[HSE06, of the electrons alone, at long wavelengths] Ta3LaO6 [P63/mcm]: birefringence Δn = 0.862, refractive index = 2.689
[HSE06, of the electrons alone, at long wavelengths] double perovskite lanthanum zinc titanate: birefringence Δn = 0.029, refractive index = 2.167
[r²SCANh, of the electrons alone, at long wavelengths] bismuth oxide (Bi2O3) [R-3c]: birefringence Δn = 0.002, refractive index = 2.426 [lab value: Bi2O3 (P21/c): refractive index 2.48 (at 580 nm)]
[r²SCAN, of the electrons alone, at long wavelengths] La2YGa3O9 [P3c1]: birefringence Δn = 0.062, refractive index = 2.124
[r²SCAN, of the electrons alone, at long wavelengths] silica (SiO2) [R32]: birefringence Δn = 0.015, refractive index = 1.431 [lab value: SiO2 (amorphous, fused silica): refractive index 1.459 (fiber); SiO2 (quartz (amethyst), P3121): size of the birefringence 0.009 (single crystal)]
[r²SCAN, of the electrons alone, at long wavelengths] Ta2Mg5CaO2N6 [Pc]: birefringence Δn = 0.200, refractive index = 2.597
[r²SCAN+U, of the electrons alone, at long wavelengths] TiMgCu2O4 [P2/m]: birefringence Δn = 0.168, refractive index = 2.420
[r²SCAN+U, of the electrons alone, at long wavelengths] tungsten trioxide (WO3) [Fd-3m]: birefringence Δn = 0.000, refractive index = 2.254 [lab value: WO3 (P21/c): size of the birefringence 0.42 (single crystal, 298 K, maximum birefringence, modified Chaulnes method), refractive index 2.5 (single crystal, 298 K, mean of principal indices, modified Chaulnes method)]
[r²SCAN, of the electrons alone, at long wavelengths] Li13I17 [C2]: birefringence Δn = 0.279, refractive index = 2.066
[r²SCANh, of the electrons alone, at long wavelengths] Nb3LaO6 [P6322]: birefringence Δn = 1.029, refractive index = 2.821
[r²SCAN, of the electrons alone, at long wavelengths] TiMgLi2O4 [Pc]: birefringence Δn = 0.032, refractive index = 1.758
[r²SCANh, of the electrons alone, at long wavelengths] Ti2AgLaO6 [Cmmm]: birefringence Δn = 0.025, refractive index = 2.418
[PBE0, of the electrons alone, at long wavelengths] erbium orthoborate (ErBO3) [P-1]: birefringence Δn = 0.028, refractive index = 1.851 [lab value: ErBO3 (phase not stated): refractive index 1.816 (at 589 nm, middle principal value)]
[r²SCAN0, of the electrons alone, at long wavelengths] calcium tungstate (CaWO4) [Cmcm]: birefringence Δn = 0.052, refractive index = 1.725 [lab value: CaWO4 (scheelite, I41/a): size of the birefringence 0.016 (at 589 nm, natural), refractive index 1.918 (at 589 nm)]
[r²SCAN, of the electrons alone, at long wavelengths] Na2Si2O5 [P21]: birefringence Δn = 0.010, refractive index = 1.498 [lab value: Na2Si2O5 (orthorhombic, Pbcn): refractive index 1.5 (at 589 nm, lower of two listed indices)]
[r²SCANh, of the electrons alone, at long wavelengths] AlZnON [I41md]: birefringence Δn = 0.010, refractive index = 2.131
[r²SCAN+U, of the electrons alone, at long wavelengths] Mo2V2O11 [C2/m]: birefringence Δn = 0.639, refractive index = 2.387
[r²SCANh, of the electrons alone, at long wavelengths] GaSiSb [P41212]: birefringence Δn = 0.065, refractive index = 3.509
[r²SCAN, of the electrons alone, at long wavelengths] AlBeF5 [C2/c]: birefringence Δn = 0.006, refractive index = 1.371
[r²SCANh, of the electrons alone, at long wavelengths] BiTaO4 [Pnna]: birefringence Δn = 0.054, refractive index = 2.247
[B3LYP, of the electrons alone, at long wavelengths] α-quartz germanium dioxide: birefringence Δn = 0.022, refractive index = 1.663 [lab value: size of the birefringence 0.04 (hexagonal), refractive index 1.735 (quartz)]
[HSE06, of the electrons alone, at long wavelengths] TaCdSrN3 [Cc]: birefringence Δn = 0.081, refractive index = 2.288
[r²SCAN, of the electrons alone, at long wavelengths] ordered Hf0.75Zr0.25O2 [P-42m]: birefringence Δn = 0.114, refractive index = 2.194
[r²SCANh, of the electrons alone, at long wavelengths] La2N4F2 [C2/m]: birefringence Δn = 0.382, refractive index = 1.863
[HSEsol, of the electrons alone, at long wavelengths] Sn4Rb2TeBr8 [I4/m]: birefringence Δn = 0.420, refractive index = 2.119
[r²SCAN, of the electrons alone, at long wavelengths] TiRaO3 [R3m]: birefringence Δn = 0.161, refractive index = 2.211
[r²SCAN, of the electrons alone, at long wavelengths] CsGe2I5 [C2/m]: birefringence Δn = 0.748, refractive index = 2.789
[r²SCAN+U, of the electrons alone, at long wavelengths] ordered W0.5Mo0.5O3 [P21/c]: birefringence Δn = 0.372, refractive index = 2.315
[r²SCANh, of the electrons alone, at long wavelengths] AuAg2Na3S3 [Pnma]: birefringence Δn = 0.467, refractive index = 2.128
[HSE06, on the structure from r²SCAN, of the electrons alone, at long wavelengths] Gd2Si2O7 [P21/c]: birefringence Δn = 0.029, refractive index = 1.830
[r²SCAN, of the electrons alone, at long wavelengths] Sn7Ti3O20 [Cmmm]: birefringence Δn = 0.146, refractive index = 2.190
[r²SCAN, of the electrons alone, at long wavelengths] sodium tin trichloride (NaSnCl3) [R3c]: birefringence Δn = 0.020, refractive index = 1.814